We ran DFT (PBEsol) on Cu2GeSeTe2(100) surface (Imm2) (4.2-Å-thick slab) and found that its ionization potential is 4.7 eV.